DFT results

compound  space group  method  result
InGa3N4  Cm  r2SCAN  rms displacement along one axis at 0 K (In) 0.033 Å; rms displacement along one axis at 0 K (Ga) 0.036 Å; rms displacement along one axis at 0 K (N) 0.050 Å
caesium tetrachlorocuprate  Pnma, #62  r2SCAN+rVV10  rms displacement along one axis at 0 K (Cs) 0.054 Å; rms displacement along one axis at 0 K (Cu) 0.053 Å; rms displacement along one axis at 0 K (Cl) 0.071 Å
PtEuGe3  I4mm, #107  r2SCAN  rms displacement along one axis at 0 K (Eu) 0.039 Å; rms displacement along one axis at 0 K (Pt) 0.032 Å; rms displacement along one axis at 0 K (Ge) 0.043 Å
Ba3Ga(BO3)3  R-3  r2SCAN  rms displacement along one axis at 0 K (Ba) 0.036 Å; rms displacement along one axis at 0 K (Ga) 0.037 Å; rms displacement along one axis at 0 K (B) 0.052 Å; rms displacement along one axis at 0 K (O) 0.058 Å
chromium(II) orthophosphate  P21/c, #14  r2SCAN+U  rms displacement along one axis at 0 K (Cr) 0.044 Å; rms displacement along one axis at 0 K (P) 0.039 Å; rms displacement along one axis at 0 K (O) 0.056 Å
KAgF3  Pnma  r2SCAN  rms displacement along one axis at 0 K (K) 0.066 Å; rms displacement along one axis at 0 K (Ag) 0.039 Å; rms displacement along one axis at 0 K (F) 0.075 Å
cobalt(II) metasilicate orthopyroxene  -  r2SCAN+U  rms displacement along one axis at 0 K (Co) 0.042 Å; rms displacement along one axis at 0 K (Si) 0.040 Å; rms displacement along one axis at 0 K (O) 0.054 Å
CsLi2(OH)3  P21/m  r2SCAN  rms displacement along one axis at 0 K (Cs) 0.047 Å; rms displacement along one axis at 0 K (Li) 0.084 Å; rms displacement along one axis at 0 K (O) 0.073 Å; rms displacement along one axis at 0 K (H) 0.148 Å